binary-encounter-Bethe (BEB) theory on Hartree-Fock orbitals with an ωB97M-V threshold gives gaseous SnF4(CO) (name: carbonyltetrafluorotin) (remark: not checked against measurements; its ionization threshold is unsure) a total electron-impact ionization cross section Q_ion(200 eV) of 7.96 Å², a total electron-impact ionization cross section Q_ion(500 eV) of 5.27 Å² and a total electron-impact ionization cross section Q_ion(1000 eV) of 3.36 Å².

binary-encounter-Bethe (BEB) theory on Hartree-Fock orbitals with an ωB97M-V threshold predicts that gaseous SiHFCl2 (name: dichlorofluorosilane) (remark: not checked against measurements) has a total electron-impact ionization cross section Q_ion(200 eV) of 7.39 Å², a total electron-impact ionization cross section Q_ion(500 eV) of 4.38 Å² and a total electron-impact ionization cross section Q_ion(1000 eV) of 2.67 Å².

binary-encounter-Bethe (BEB) theory on Hartree-Fock orbitals with an ωB97M-V threshold gives gaseous BrF4 (name: bromine tetrafluoride) (remark: not checked against measurements) a total electron-impact ionization cross section Q_ion(200 eV) of 6.24 Å², a total electron-impact ionization cross section Q_ion(500 eV) of 4.17 Å² and a total electron-impact ionization cross section Q_ion(1000 eV) of 2.67 Å².

binary-encounter-Bethe (BEB) theory on Hartree-Fock orbitals with an ωB97M-V threshold predicts that gaseous SiHF3 (name: trifluorosilane) (remark: not checked against measurements) has a total electron-impact ionization cross section Q_ion(200 eV) of 4.78 Å², a total electron-impact ionization cross section Q_ion(500 eV) of 3.16 Å² and a total electron-impact ionization cross section Q_ion(1000 eV) of 2.02 Å².

binary-encounter-Bethe (BEB) theory on Hartree-Fock orbitals with an ωB97M-V threshold gives gaseous BH2F (name: fluoroborane) (remark: not checked against measurements) a total electron-impact ionization cross section Q_ion(200 eV) of 2.86 Å², a total electron-impact ionization cross section Q_ion(500 eV) of 1.79 Å² and a total electron-impact ionization cross section Q_ion(1000 eV) of 1.11 Å².

binary-encounter-Bethe (BEB) theory on Hartree-Fock orbitals with an ωB97M-V threshold predicts that gaseous GeMeF3 (name: trifluoro(methyl)germane) (remark: not checked against measurements) has a total electron-impact ionization cross section Q_ion(200 eV) of 6.79 Å², a total electron-impact ionization cross section Q_ion(500 eV) of 4.37 Å² and a total electron-impact ionization cross section Q_ion(1000 eV) of 2.75 Å².

binary-encounter-Bethe (BEB) theory on Hartree-Fock orbitals with an ωB97M-V threshold predicts that gaseous SnCl4 (name: tin tetrachloride) (remark: not checked against measurements) has a total electron-impact ionization cross section Q_ion(200 eV) of 11.0 Å², a total electron-impact ionization cross section Q_ion(500 eV) of 6.30 Å² and a total electron-impact ionization cross section Q_ion(1000 eV) of 3.77 Å².